zinc-blende GaP [F-43m, No. 216], vanadium atom occupying a gallium lattice site, uncharged, 2 unpaired e⁻ | PBEsol (remark: from a small supercell, whose images affect the defect strongly) | nearest-neighbor V–P distance (4 P atoms) 2.34 Å | radial force constant k_r between V and each of its 4 nearest P neighbours 8.0 eV/Å²
electron-induced dipolar dissociation of gaseous MoCl₃(NH₂) into Cl⁻ and MoCl₂(NH₂)⁺ | CCSD(T)//ωB97X-D3(BJ) (remark: not checked against measurements) | thermodynamic threshold (T = 0 K) 8.07 eV
wurtzite AlN alloyed with Ga and Gd at 12.5% and 12.5% of the cation sites, respectively, unstressed, disorder represented by a single Al₃₆Ga₆Gd₆N₄₈ quasirandom cell | r2SCAN+rVV10 | mass density 4.580 g/cm^3 | effective polar phonon frequency (⊥ c) 593 cm⁻¹ | effective polar phonon frequency (∥ c) 537 cm⁻¹
α-cristobalite SiO₂ cut along the (101) plane and hydroxylated to 4.9 Q³ Si–OH groups per nm², etch step (*O)2ZrF2 + H2O(g) → (*O)ZrF2(OH)···*OH (H2O adding across the Zr-O back bond; once the site has reacted with 1 HF; Zr in place of the reacting Si atom; the site also has a dative bond to *OH), 1.63 nm² supercell | rev-vdW-DF2//r2SCAN+rVV10 (remark: not checked against measurements) | pre-reaction adsorption energy (negative = favorable) -0.85 eV | ΔE_rxn from isolated reactants to product -0.13 eV | reaction energy ΔE at the best site identified (product minus isolated reactants) -0.22 eV
cubic TiSrO₃, nickel atom occupying a titanium lattice site (NiTi), best-case growth conditions for incorporation, μ_Ni = -1.27 eV and μ_Ti = -8.79 eV with the elemental standard states as zero | r2SCAN with HSE06 band edges (remark: not checked against measurements) | formation energy in the 0 charge state with the Fermi level at the valence band maximum 0.59 eV | formation energy in the -1 charge state with the Fermi level at the valence band maximum 2.08 eV | formation energy in the -2 charge state with the Fermi level at the valence band maximum 3.39 eV | formation energy ΔE_f with the Fermi level at the center of the bandgap 0.06 eV
elementary step C₂H₂_ad → 2 CH_ad on Rh(111) with a N precoverage of 4.0 × 10¹⁴ atoms/cm², 1.01 nm² surface supercell | RPBE//rev-vdW-DF2 (remark: the saddle has no imaginary mode on a rigid slab; DFT didn't follow the whole path; the clean surface's value is doubtful) | ΔΔE_TS (covered − clean, each vs. gas phase) 0.22 eV
(-111) facet of monoclinic HfO₂ hydroxylated to 2.3 terminal and 2.3 bridging OH sites per nm², band of the rock of CH3 bonded to Si (the highest in wavenumber of 3 such; 3 modes per cell) at the reacting site after the step O-H* + SiMe3Cl → O-SiMe3* + HCl, 1.3 nm² supercell | PBEsol (remark: such values missed their lab check in r2SCAN+rVV10; the product may have lower forms) | intensity-weighted mean harmonic frequency 826 cm⁻¹
[Ni(C₇H₆N₂)(H₂O)₅]²⁺ in aqueous solution, octahedral, triplet, ligand bound by 1 ring N, protonated at ring N; ligand, in any protonation state: benzimidazole | ωB97M-V/SMD//B3LYP-D4 with no outer waters | HOMO energy -8.992 eV | LUMO energy (may be a diffuse state) 0.444 eV | implicit-solvent free energy of solvation -810.4 kJ/mol | dipole moment relative to the centre of mass 9.22 D
gaseous AlCpH, name: (cyclopentadienyl)hydridoaluminium | binary-encounter-Bethe (BEB) theory on Hartree-Fock orbitals with an ωB97M-V threshold (remark: not checked against measurements) | electron-impact total ionization cross section (TICS) at 8 eV 0.489 Å² | electron-impact total ionization cross section (TICS) at 10 eV 1.18 Å² | electron-impact total ionization cross section (TICS) at 12 eV 2.31 Å² | electron-impact total ionization cross section (TICS) at 15 eV 3.99 Å² | electron-impact total ionization cross section (TICS) at 20 eV 6.98 Å² | electron-impact total ionization cross section (TICS) at 30 eV 11.2 Å²
elementary step CHNH₂* → CHNH* + H* on the Ni-terminated (100) surface of δ-Ni₂Si (axes b < a < c) | optB88-vdW//rev-vdW-DF2 (remark: not checked against measurements) | Δ_rE for separately adsorbed species -0.14 eV
amorphous In-Zn mixed oxide with a molar In-to-Zn ratio of 1:3, O atom (bonded to 2 In and 1 Zn; 3.92 Å from the defect) at an O vacancy (charge +2; the missing O was bonded to 1 In and 3 Zn; nearest metals Zn at 1.7 Å, In at 2.0 Å, Zn at 2.6 Å, Zn at 3.1 Å and Zn at 3.2 Å) | r2SCAN (remark: not checked against measurements; a learned potential made the glass; without the cell's charged background, about 0.2 eV higher per unit of positive charge; with the core hole its sign may differ) | initial-state ΔBE(O 1s) vs. the O mean in the defect-free film -0.30 eV | ΔE_B(O 1s, initial state) with respect to the same site in the defect-free cell 0.01 eV
4H-SiC, vacancy–aluminum complex (VC–AlSi), 4H crystal, complex on hexagonal (h) silicon and cubic (k) carbon sites, Q = -2, electron spin 1/2, roughly Cs geometry | PBEsol on HSE06 geometries | combined contribution of all aluminum atoms to the net spin magnetisation 0.09 electrons | combined contribution of all carbon atoms to the net spin magnetisation 0.32 electrons | combined contribution of all silicon atoms to the net spin magnetisation 0.59 electrons
hexagonal La₂O₃, zinc atom occupying a lanthanum lattice site (ZnLa) | HSE06 | shortest Zn–O separation, defect charge +1 1.97 Å | off-centre displacement of the Zn atom at charge +1 0.53 Å | shortest Zn–O separation, defect charge -1 1.99 Å | off-centre displacement of the Zn atom at charge -1 0.72 Å | shortest Zn–O separation, defect charge -3 2.62 Å | off-centre displacement of the Zn atom at charge -3 0.39 Å
amorphous InGaZnO₄ (a-InGaZnO₄), O atom (neighbours Ga at 1.87 Å (which has 4 O), Zn at 1.93 Å (4 O), In at 2.08 Å (5 O); 2.76 Å from the defect) at an O vacancy (charge +2; the missing O was bonded to 2 In and 1 Zn; nearest metals Zn at 2.0 Å, In at 2.1 Å, In at 2.3 Å, Zn at 2.7 Å and Zn at 3.1 Å) | HSE06 on r2SCAN geometries (remark: such values missed their lab check; a learned potential made the glass) | oxygen-17 quadrupolar coupling C_Q 6.64 MHz | asymmetry η_Q of the quadrupole coupling tensor 0.51
the reaction Ru(PhEt)* → Ru* + PhEt* on Ru(0001), PhEt: ethylbenzene | optB88-vdW//rev-vdW-DF2 (remark: the same calculation in rev-vdW-DF2 missed its lab check; DFT didn't follow the whole path) | transition-state energy relative to the adsorbed reactant 0.91 eV
wurtzite ZnO, oxygen divacancy (VO–VO), charge +2, atom: O with 4 Zn at 1.89 to 2.03 Å, 3.2 Å from the defect | r2SCAN ΔSCF (remark: such values missed their lab check) | ΔE_B(O 1s) relative to the perfect crystal 0.88 eV | O 1s initial-state CLS vs. defect-free bulk 1.02 eV | final-state contribution to the O 1s core-level shift relative to the perfect crystal -0.14 eV
alpha-Al₂O₃ [R-3c, No. 167], zinc atom occupying an aluminum lattice site (ZnAl), charge 0, spin 1/2, about C1 symmetry, nucleus: O with 3 Al at 1.85 to 1.94 Å and 1 Zn at 2.11 Å, 2.6 Å from the atom with the most spin | PBEsol on HSE06 geometries (remark: not a gapped ground state in this method) | isotropic hyperfine interaction with the oxygen-17 nucleus -7.86 MHz | axial component of the ¹⁷O hyperfine tensor, (A∥ − A_iso)/2 -15.1 MHz | ¹⁷O C_Q 2.34 MHz | atomic spin population (Voronoi partitioning) 0.095 electrons
N vacancy with added F near the interface of Al2O3 on GaN(0001), interface 1 (Al₂O₃ on Ga-polar GaN(0001)), 1.5 Å into the GaN | HSE06 (remark: one site in one model; shallow levels aren't counted) | stable defect charge at E_F − E_V = 0, with E_V that of GaN 2 e | equilibrium charge state with E_F at the conduction band edge of GaN 0.00 e
single H atom inserted into amorphous TiSi, ensemble average over cells | r2SCAN on a learned potential's geometries (remark: a learned potential made the glass) | mean hop length along the easiest endless path 1.5 Å
In-Ga-Zn oxide (amorphous, 1:3:2 metal atomic ratio), In atom (neighbours O at 2.06, 2.07, 2.14, 2.16 and 2.34 Å; nearest metal In at 3.34 Å; 3.65 Å from the defect) at an O vacancy holding one H (charge 0; as H on metal; the missing O was bonded to 2 Ga and 1 Zn; nearest metals Ga at 1.7 Å, Zn at 1.9 Å, Ga at 1.9 Å, Ga at 2.9 Å and Zn at 3.5 Å) | HSE06 on r2SCAN geometries (remark: a learned potential made the glass; this form is never the stable one in HSE06) | site-projected s spin magnetisation (PAW sphere) 0.001 electrons | p-projected spin density integrated over the atomic PAW sphere 0.001 electrons | d-orbital spin population in the atom's PAW sphere 0.000 electrons
transition-state structure for vapor-phase formation of SiCl₂(CH₂CH₂CH₃)(OSiH₂OSiH₂OSiH₂Cl) from SiCl₃(CH₂CH₂CH₃) and cyclo-(OSiH₂OSiH₂OSiH₂), singlet path; second reactant: a molecular model of a siloxane ring of three Si; surface modeled: silica | ωB97X-D3(BJ) | forming Si–Cl bond length 2.21 Å | BO_Mayer(Si–Cl) of the forming bond 0.90
second intermediate in the aqueous cleavage of the Si-O bond of Si(OH)3-OAl(OH)2(H2O) (a cluster model of a silicate of Al) by water (helped by H3PO4), 3 further explicit waters, etchant at 1 mol/L, associative path; at this point: adduct | B3LYP-D4/C-PCM | distance between the central Si and the leaving O 1.841 Å
the gas-phase reaction BH2(OEt) → BH + EtOH | PBE0-D3(BJ) | imaginary frequency of the transition state (absolute value) 1210 cm⁻¹ | d(B-H) of the breaking bond in the transition state 1.580 Å | d(B-O) of the breaking bond in the transition state 1.505 Å | d(O-H) of the forming bond in the transition state 1.056 Å
clean β-Si₃N₄(0001) surface, surface Si atom (bonded to 3 N, and to C of the adsorbate; 0.3 Å below the adsorbate-free surface's top heavy atom; one of 2 alike) beside intact adsorbed aniline, θ = 0.67 nm⁻² | r2SCAN on r2SCAN+rVV10 geometries (remark: the surface is metastable, as it has a lower form) | Q_Bader of Si (ground state) 2.99 e | Bader charge on Si in the core-hole state, including the charge of the hole 2.71 e | difference between the highest and lowest initial-state Si 2p3/2 shifts of like atoms 0.29 eV
amorphous In-Ga-Zn oxide (In:Ga:Zn = 1:2:1), Zn atom (with a share of the trapped electrons; neighbours O at 1.89, 1.98 and 2.04 Å; nearest metal Ga at 2.38 Å; 3.44 Å from the defect) at an O vacancy holding one H (charge -1; as H on metal; the missing O was bonded to 1 In, 2 Ga and 1 Zn; nearest metals Zn at 1.8 Å, In at 2.2 Å, Ga at 2.4 Å, Ga at 3.1 Å and Zn at 3.4 Å) | HSE06 on r2SCAN geometries (remark: such values missed their lab check; a learned potential made the glass; it may ionize in a larger cell; metals trap two of the electrons, and in HSE06 such forms are almost never as stable as charge +1) | zinc-67 quadrupolar coupling C_Q 19.0 MHz | asymmetry η_Q of the quadrupole coupling tensor 0.50
Sn₂CuLi₂ [I4₁/amd, No. 141], r2SCAN-relaxed structure | HSE06 + Boltzmann transport with a constant relaxation time (remark: the same calculation in r2SCAN missed its lab check on Hall coefficients for a constant mean free path) | ordinary low-field Hall coefficient R_H for B ∥ a at 295 K (negative for electrons) 4.10 ×10⁻¹⁰ m³/C | low-field ordinary Hall coefficient R_H at 295 K for B ∥ c 2.38 ×10⁻¹⁰ m³/C | orientation-averaged normal Hall coefficient at 295 K (low field, negative for n-type conduction) 3.53 ×10⁻¹⁰ m³/C
clean W(110), reaction [S]* + Hf(NEtMe)4 → NEtMe* + [S]Hf(NEtMe)3* (Hf(NEtMe)4 = tetrakis(ethylmethylamido)hafnium) at a full inhibitor layer of butanethiol (bound by BuSH → C4H9* + S* + ½ H2; 2.7 per nm²), 1.48 nm² surface unit cell | optB88-vdW//r2SCAN+rVV10 (remark: not checked against measurements; an unconfirmed saddle; its electronic state is in doubt) | E_a from the adsorbed state 1.47 eV
amorphous TiO2 with 4.1 OH per nm², reaction MoCl5 → MoCl4* + Cl* at a full inhibitor layer of acetylacetone (enol) (bound by Hacac + OH* → C5H7O2* + H2O; 2.0 per nm²), less one molecule per cell,, 1.46 nm² cell | optB88-vdW//r2SCAN+rVV10 (remark: not checked against measurements; from a constrained structure, not a true saddle; one patch of a glass that a learned potential made; the true top may be higher) | transition-state energy relative to the separated reactants -0.74 eV | E_a from the adsorbed state 0.51 eV | shift of the transition-state energy by the inhibitor, inhibited less uninhibited surface, each at its best site 0.56 eV
pristine TiN(100), reaction Ru(chd)(CO)3 → Ru(chd)(CO)2* + CO* (Ru(chd)(CO)3 = tricarbonyl(1,3-cyclohexadiene)ruthenium) at a full inhibitor layer of butanal (bound by butanal → C4H7O* + ½ H2; 5.6 per nm²), less one molecule per cell,, 1.78 nm² slab cell, gas phase at 10 Pa | transition-state theory on rev-vdW-DF2//r2SCAN+rVV10 (remark: not checked against measurements; its electronic state is in doubt; with estimated vibrations) | log10 of the rate constant from the adsorbed state in s⁻¹ at 250 °C -8.5
electron-induced dipolar dissociation of gaseous CF₃CF=CH₂ into F⁻ and CF₃CCH₂⁺, parent molecule: 2,3,3,3-tetrafluoropropene | B2GP-PLYP-D3(BJ)//ωB97X-D3(BJ) (remark: not checked against measurements) | thermodynamic threshold (T = 0 K) 11.11 eV
bare Cu(111), reaction Ru(tmm)(CO)3 → Ru(tmm)(CO)2* + CO* (Ru(tmm)(CO)3 = tricarbonyl(trimethylenemethane)ruthenium) at a full inhibitor layer of pyridine (bound by pyridine → C5H4N* + ½ H2; 4.7 per nm²), 1.48 nm² cell | r2SCAN+rVV10 (remark: a surface atom is drawn up, over an unknown barrier; an unconfirmed saddle) | net Bader charge of the reacting Cu atom at the TS 0.36 e | net Bader charge of the reacting Ru atom at the TS 0.82 e | net Bader charge of the reacting C atom at the TS 0.87 e
amorphous HfO2 between TiN(001) electrodes, O atom (bonded to 3 Hf at 1.95 to 2.19 Å; 2.3 Å from the defect's centre; 3.9 Å into the amorphous HfO2 from the electrode's outer plane) at interstitial O (1.7 Å into the amorphous HfO2 from the electrode's outer plane) in a stack | r2SCAN ΔSCF (remark: atoms' shifts narrowly missed their lab check; one small model of the interface; the stack has a lower, rebuilt form; includes a wider rearrangement of the stack; atoms move off their sites; the shift's zero is unsure by a few tenths of an eV) | O 1s BE shift (reference: mean peak position in defect-free amorphous HfO₂, 3–5.5 Å from the metal) -0.68 eV